[DFT-HSE06] La4YSn3 [I4/mcm], (101)-oriented surface, 5.6 Å thick layer: electronic DOS in a window of about ±0.2 eV centered on the Fermi energy = 0.736 states/eV per atom
[r2SCAN+SOC] Ba2Au3 [R-3m], (11-20)-oriented surface, 11.9 Å thick layer: surface energy per unit area = 0.6 J/m2
[vdW-DF3-opt2] GeTe [P4/m], (001) surface, 9.9 Å film: CBM depth below vacuum = 4.5 eV; vs measured: GeTe (R3m): electron affinity 4.2 eV (2e+20 carriers per cm³, from Al-Al2O3-GeTe junction, tunnelling)
[r2SCAN+rVV10] Ti2WMoTe8 [Pmm2], neutral Te vacancy (next to 1 Mo and 2 Ti), 24-atom cell: average outward breathing displacement of the defect's nearest neighbours = 0.283 Å, displacement d_max of the most displaced host atom = 0.637 Å
[DFT-HSE06] TiV2NiSi2 [R-3m], neutral Ti vacancy, calculated in a cell of 24 atoms: electronic DOS in a window of about ±0.4 eV centered on the Fermi energy = 0.567 states/eV per atom
[optB88-vdW] NbMo3Se6Te2 [P3m1]: electronic DOS in a window of about ±0.4 eV centered on the Fermi energy = 0.262 states/eV per atom
[DSH] CsLiHgSe2 [I-4m2], Co substituting for Li, 1 in 5 (remark: doubtful: the moment doesn't fit the electron count, so bands are partly filled on this k-mesh): calculated largest eigenvalue gap in the neighborhood of the Fermi level = 1.767 eV, calculated E_gap (HOMO-LUMO) = 0.000 eV, net μ_spin per cell = 2.5 μB, maximum local spin moment = 2.804 μB
[DFT-HSE06] BaAg2BSe4 [I-42m], neutral Ag vacancy, 32-site supercell, all Δμ = 0 relative to the elemental phases (remark: doubtful: it includes the strain energy of another functional's geometry): formation enthalpy = 1.1 eV
[rev-vdW-DF2] MgLa2Ge2 [P4/mbm], neutral interstitial La, calculated in a cell of 30 atoms: electronic DOS in a window of about ±0.4 eV centered on the Fermi energy = 0.473 states/eV per atom
[DFT-HSE06] ordered In0.5Ga0.5P0.5Sb0.5 [P-4m2], As dopant on a Sb site (next to 4 Ga), substituted fraction x = 1/8 (remark: doubtful: it includes the strain energy of another functional's geometry): substitutional energy = -0.5 eV
[DFT-HSE06] Mg2Ag2In [P4/mbm], (100) surface, 7.5 Å film (remark: doubtful: it includes the strain energy of another functional's geometry): surface energy per unit area = 0.8 J/m2
[DFT-PBEsol] cubic Laves phase GdNi2, Ca dopant on a Gd site, doped with 12.5% calcium: electronic DOS in a window of about ±0.4 eV centered on the Fermi energy = 0.728 states/eV per atom, degree of spin polarisation around E_F = -0.61 %, net μ_spin per cell = 49.22 μB, maximum local spin moment = 6.988 μB
[r2SCAN+D3(BJ)] K2CdGeSe4 [I-42m], (100) surface, 4.0 Å film: CBM depth below vacuum = 3.2 eV
[DFT-PBEsol] Cu2HgSiS3Se [Cm], (010)-oriented surface, 11.6 Å thick layer: surface energy per unit area = 0.5 J/m2
[DFT-HSE06] MgRh2Pt [P4/mmm], Cu dopant on a Rh site, substituted fraction x = 1/16: electronic DOS in a window of about ±0.4 eV centered on the Fermi energy = 0.503 states/eV per atom
[MS-B86bl] ScPd5S [P4/mmm], neutral S vacancy, 28-atom cell: electronic DOS in a window of about ±0.4 eV centered on the Fermi energy = 0.368 states/eV per atom
[DFT-r2SCAN] Y2ScGa2 [P4/mbm], neutral Ga vacancy, calculated in a cell of 30 atoms: displacement d_max of the most displaced host atom = 0.180 Å
[r2SCAN+D3(BJ)-ATM] K2VBr6 [Fm-3m]: mean atomic volume = 30 Å³/atom
[WC] ordered Mg0.5Zn1.5LaIn2 [P-4m2]: electronic DOS in a window of about ±0.4 eV centered on the Fermi energy = 0.358 states/eV per atom
[WC] La3Ga [P63/mmc], Al substituting for Ga, 1 in 6 (remark: doubtful: it includes the strain energy of another functional's geometry): substitutional energy = 0.3 eV
[MACE-MPA-0 (machine-learned potential)] CsTlCdTiO4 [I-4]: mean atomic volume = 20 Å³/atom
[r2SCAN+D4] ordered Cd0.75Hg0.25S0.5Se0.5 [R3m], In dopant on a Hg site, substituted fraction x = 1/4 (remark: doubtful): substitutional energy = -0.6 eV
[vdW-DF2] Ru4Ir4Co [I4/mmm], (100) surface, 8.0 Å film: net magnetic moment μ = 0.1 Bohr magnetons per atom
[vdW-DF3-opt1] Ca5LaN4 [C2/m], (010)-oriented surface, 7.2 Å thick layer: electron work function = 2.4 eV
[DFT-PBEsol] Cu2Al3 [P-3m1], Ag dopant on an Al site (11-fold site), substituted fraction x = 1/18 (remark: doubtful): substitutional energy = -0.3 eV
[DFT-HSE06] melilite-type Sr2MnSi2O7, neutral Si vacancy, calculated in a cell of 48 atoms: calculated E_gap (HOMO-LUMO) = 1.286 eV, net μ_spin per cell = 16 μB, maximum local spin moment = 3.433 μB
[DFT-HSE06] La8AgGa2 [P-1], neutral Ga vacancy, 33-site supercell, all Δμ = 0 relative to the elemental phases (remark: doubtful: it includes the strain energy of another functional's geometry): formation enthalpy = 1.6 eV
[DFT-PBEsol] B6N5P [Pmm2], neutral B vacancy (site 2 of 4), 48-site supercell, all Δμ = 0 relative to the elemental phases: formation enthalpy = 4.9 eV
[PET-OMat-S (machine-learned potential)] silicon dioxide [P6_322], Re dopant on a Si site, substituted fraction x = 1/12 (remark: doubtful: the cell's symmetry or starting geometry may have kept it from a lower structure): substitutional energy = 7.4 eV
[WC] NaIrS2 [R-3m], neutral Na-on-Ir antisite, 28-site supercell, all Δμ = 0 relative to the elemental phases (remark: doubtful: it includes the strain energy of another functional's geometry): formation enthalpy = 0.0 eV
[DFT-HSE06] Zr4TaC4 [I4/m]: calculated VBM–CBM gap = 0.0 eV
[DFT-r2SCAN] MgSc2Al9 [P4/mmm], Hf dopant on a Sc site, substituted fraction x = 1/8: substitutional energy = 0.2 eV